Calculated properties

the reaction Al(CH3CH(CH2)CH3)2(hfac)* → Al(CH3CH(CH2)CH3)(hfac)* + CH3CH(CH2)CH3* on Al/Cu-terminated η2-CuAl(001) (axes b < c < a) (hfac: hexafluoroacetylacetonate) was studied in harmonic transition-state theory on RPBE//rev-vdW-DF2 (remark: an earlier saddle may be higher), where its log10 k$_{fwd}$ (s⁻¹) at 200 °C equals 10.2, its log10 k$_{fwd}$ (s⁻¹) at 300 °C equals 10.6, its log10 k$_{fwd}$ (s⁻¹) at 400 °C equals 10.9, its base-10 logarithm of the per-site reverse rate constant in s⁻¹ at 300 °C and unit coverages equals 2.0 and its log10 of the reactive sticking coefficient at 300 °C equals -5.1. Within PBEsol on r2SCAN+rVV10 geometries, a shorted metal-ferroelectric-metal structure of Pca2_1 Hf$_{0.5}$Zr$_{0.5}$O$_{2}$(001) with Ti-terminated TiN(111) as top and bottom electrodes (8 cation planes thick, ordered alloy, rock-salt TiN strained to fit the film, abrupt single-domain model, polarization counted from cubic fluorite, with Nb in place of all the outermost cations and 1/2 O added for each outermost cation at its top interface, at the top electrode) (remark: the same calculation in r2SCAN+rVV10 missed its lab check; includes any change in the interface's bonding) is found to have a switching-induced shift of the electron injection barrier (P away from minus toward the electrode) of 0.30 eV. the decomposition of surface-bound HCHO to surface-bound CH$_{2}$ and O on Ru(0001) with 5.9 coadsorbed Cl atoms per nm² (in-plane cell area 1.02 nm²) was studied in harmonic transition-state theory on optB88-vdW//rev-vdW-DF2 (remark: the same calculation in rev-vdW-DF2 missed its lab check on clean surfaces' barriers), where its log10 k$_{fwd}$ (s⁻¹) at 200 °C equals 3.2, its log10 k$_{fwd}$ (s⁻¹) at 300 °C equals 5.0, its log10 k$_{fwd}$ (s⁻¹) at 400 °C equals 6.2 and its base-10 logarithm of the per-site reverse rate constant in s⁻¹ at 300 °C and unit coverages equals -2.8. Within RPBE on PBEsol geometries, N_i at the pure screw dislocation, b = (1/2)⟨111⟩, in Nb (niobium metal) [#229] (Burgers vector b = 1/2⟨111⟩, ξ = ⟨111⟩, linear defect density of 1 per 8.5 Å) (remark: the same calculation in r2SCAN missed its lab check in other metals) is found to have a defect–dislocation interaction energy, with attraction counted as positive of 0.16 eV. Within r2SCAN ΔSCF on r2SCAN+rVV10 geometries, a surface Co atom (bonded to 7 Si, and to Ti of the adsorbate; 0.6 Å below the adsorbate-free surface's top heavy atom) beside reacted TiI4 (split into I3Ti (on Co and Si) and I (on Co and Si)) on Si-terminated bare CoSi$_{2}$(111) surface (outermost trilayer Si-Co-Si) (θ = 0.91 nm⁻²) (remark: its lab check passed, but had no case like this; other products may be lower) is found to have a Co 2p3/2 core-level shift with respect to the substrate line of -0.10 eV, a ΔBE_initial(Co 2p3/2) vs. substrate peak of 0.09 eV and a Co 2p3/2 core-level shift from the substrate line (final-state part only) of -0.19 eV. the loss of H⁺ from [Hg(HSO$_{4}$)(H$_{2}$O)$_{5}$]⁺ to give [Hg(SO$_{4}$)(H$_{2}$O)$_{5}$] in water (ligand, in any protonation state: sulfate) was studied in DLPNO-CCSD(T)/CBS//B3LYP-D4 plus ωB97M-V/SMD solvation with no outer waters and a literature proton hydration energy (remark: the same calculation in ωB97M-V/SMD missed its lab check; the method's mean absolute error on like measurements is 4.4 log units), where its ionisation constant pKa at 25 °C equals -1.6. Within r²SCAN, cleavage fracture on (210) planes in LiF (lithium fluoride) [#225] (remark: this method missed its lab check; leaves out plastic flow and lattice trapping) is found to have a minimum Griffith mode-I fracture toughness over crack-front directions of 0.428 MPa m^0.5 and a maximum Griffith mode-I fracture toughness over crack-front directions of 0.441 MPa m^0.5. The band of the scissor of OH2 bonded to Y (one mode per cell) at the reacting site before the step Y-O-H* + HfCl4 → Y-O-HfCl3* + HCl (earlier: YCp3 binds at O-H and loses Cp as CpH, then H2O replaces the grafted group's Cp with OH, releasing CpH (twice)) on hydroxylated α-cristobalite SiO$_{2}$(101) (single silanols, 4.9 OH/nm²) (in-plane cell area of 1.6 nm²) was studied in GGA-PBEsol (remark: not checked against measurements; one OH had gained or lost an atom beforehand, which the equation doesn't show), where its per-cell infrared absorption intensity for light polarized normal to the surface equals 21 km/mol. Within r²SCAN, substitutional Cl_Cu at the coincidence boundary between θ-CuAl$_{2}$ (001) with Al termination and TiN (001) (one solute atom per 0.72 nm², with TiN strained 0.3% and 0.3% to fit a 1:4 surface-cell match at 0° rotation) (remark: not checked against measurements; an idealized interface, with no sites tried inside the TiN; the solute relaxes over 1 Å off that site) is found to have a segregation energy from its most stable form, off the lattice sites beside an empty Cu site, in bulk CuAl2 (negative if bound) (most stable site) of -1.04 eV. an unsupported 6-cation-layer slab model of the rutile (P42/mnm) TiO$_{2}$ (110) surface (unpassivated slab, 2×1 in-plane supercell, 1 Al in place of Ti and 1 H interstitial per 38 Å², dopants in the outermost cation plane) was studied in r2SCAN on r2SCAN+rVV10 geometries (remark: the same calculation in r2SCAN+rVV10 missed its lab check), where its E(Al in the given layer) − E(Al at the film center) equals -0.206 eV per Al. Within PBEsol on HSE06 geometries, zinc substituting for boron in c-BN (charge 0, spin 1/2, about C3v symmetry, nucleus: B with 4 N at 1.56 to 1.57 Å, 2.78 Å from the atom with the most spin, mean of 3 alike) is found to have an isotropic ¹¹B hyperfine coupling constant of -2.43 MHz, a ¹¹B anisotropic hyperfine constant b (A∥ = a + 2b) of 0.38 MHz, a ¹¹B nuclear quadrupole coupling eQV_zz/h of -0.08 MHz and an atomic spin population (Voronoi partitioning) of -0.001 electrons. Within HSE06 ΔSCF, an O atom (bonded to 2 Si at 1.62 to 1.63 Å with an angle of 122°; 5.1 Å from the defect's centre; 4.5 Å into the amorphous Si4O5N2 from the other interface) at an O vacancy with added 2 F (charge 0; 1.5 Å into the amorphous Si4O5N2 from the interface) in a stack of Si$_{4}$O$_{5}$N$_{2}$/Si(001) (remark: atoms' shifts narrowly missed their lab check; one small model of the interface) is found to have an O 1s core-level shift with respect to the mean binding energy in the interior of a-Si$_{4}$O$_{5}$N$_{2}$ without the defect of -0.29 eV. an interstitial metal impurity, W, in hydrogenated amorphous Si with 10 at.% H (average of the lowest-energy sites of the cells) was studied in HSE06 on r2SCAN geometries (remark: not checked against measurements; a learned potential made the glass; charge or spin leaves the guest in some cells), where its trap level E$_{t}$ − E$_{v}$ (0/+1) equals 0.54 eV. AbC AcB-stacked PtSSe on PtS$_{2}$, with PtSSe ordered S-Pt-Se from the bottom (stacking listed bottom to top, anions in uppercase, layers strained to a common in-plane lattice constant) was studied in rev-vdW-DF2 with spin-orbit coupling (remark: not checked against measurements), where its valence band maximum with respect to the top-side vacuum level, at 0.25 of the Γ→K distance equals -5.136 eV, its share of the VBM partial charge density in layer 1 from the bottom equals 45 %, its share of the VBM partial charge density in layer 2 from the bottom equals 55 %, its conduction-band minimum (CBM) located 0.77 of the way from Γ to K, measured from the upper-surface vacuum level equals -4.386 eV, its contribution of layer 1 from the bottom to the conduction band minimum equals 12 % and its contribution of layer 2 from the bottom to the conduction band minimum equals 88 %. N diffusion along the coincidence interface of W(001) with TiN(001) (matched at 8:9 surface cells, rotated by 45°, TiN strained by -0.2% and -0.2%) was studied in GGA-PBEsol (remark: the same calculation in r2SCAN missed its lab check; an idealized interface; metastable, as the host can rebuild around the defect), where its E$_{a}$ along [010], with any defect formation energy included equals 2.37 eV, its E$_{a}$ along [$\bar{1}$00], with any defect formation energy included equals 2.37 eV, its activation energy in the easiest direction minus the bulk value equals 1.61 eV and its minimum Q$_{gb}$ plus segregation energy, relative to lattice diffusion equals -1.65 eV. Within r²SCAN, interstitial N in bixbyite In2O3 [Ia-3] (net spin 1 μB at charge +4 and 0 μB at charge +3, in a metastable form at charge +3) (remark: the same atoms are lower as another defect; one charge would lose its carrier to a band; the host also self-traps holes; such energies were too low in their lab check) is found to have an E$_{opt}$ (vertical), hole photoionization to the valence band from charge +4 of 1.14 eV.